Calculated properties

formula, symmetry, system, method, Seebeck coefficient at 300 K (doping 1e+18 per cm³) [μV/K], Seebeck coefficient at 300 K (doping 1e+19 per cm³) [μV/K], Seebeck coefficient at 300 K (doping 1e+20 per cm³) [μV/K], Seebeck coefficient at 300 K (doping 1e+21 per cm³) [μV/K]
calcium magnesium oxide (Ca₃MgO₄), Cmmm, free carriers (electrons), r²SCAN + SOC, -461, -271, -124, -43
inverse spinel SnZn₂O₄, Imma, holes in the valence band, HSE06 + SOC, 733, 534, 337, 140